According to PBEsol, Zn3P2O8 in P-1, No. 2 (-2.25% uniaxial deformation along [010]) has a hole eff. mass (directional harmonic avg.) of 1.733 m0, a strain energy of 1.197 meV atom⁻¹ and a uniaxial tensile stress (negative in compression) of -1.469 GPa.
At the optB86b-vdW level, the calcium zirconium titanium oxide CaZrTi2O7 in C2, No. 5 shows a hole eff. mass (directional harmonic avg.) of 2.141 m0.
At the r²SCAN level, CdGeZn2O4 in P2/m, No. 10 shows a hole eff. mass (directional harmonic avg.) of 0.655 m0 and a median photon energy hν for optical transitions of 5.386 eV.
At the rVV10 level, C6H18Cr2N12 in R-3, No. 148 (+1.6% strain along [1-100], no Poisson relaxation) (remark: doubtful) shows a hole eff. mass (directional harmonic avg.) of 6.693 m0.